Task: estimate the G0W0@ωB97X-D3(BJ)//ωB97X-D3(BJ) result for gaseous MnH2 (name: manganese dihydride) (remark: not checked against measurements).
Answer: binding energy of occupied level 1, counted from the highest, with levels of like energy grouped 9.8 eV, binding energy of occupied level 2, counted from the highest, with levels of like energy grouped 10.9 eV, binding energy of occupied level 3, counted from the highest, with levels of like energy grouped 11.7 eV, binding energy of occupied level 4, counted from the highest, with levels of like energy grouped 13.6 eV, binding energy of occupied level 5, counted from the highest, with levels of like energy grouped 14.0 eV and binding energy of occupied level 6, counted from the highest, with levels of like energy grouped 14.1 eV

Task: estimate the r²SCAN result for a Ga atom (bonded to 4 O; 3.19 Å from the defect) at interstitial H (charge -1; as H on metal; nearest metals Ga at 1.6 Å, Zn at 2.6 Å, Ga at 2.8 Å, Zn at 2.9 Å and In at 3.0 Å) in amorphous oxide with a metal composition of In:Ga:Zn = 1:2:1 (remark: such values missed their lab check; a learned potential made the glass; usually not the lowest form at this charge; includes a lasting rearrangement of the glass).
Answer: ⁷¹Ga QCC (C_Q) 26.6 MHz and quadrupolar asymmetry 0.68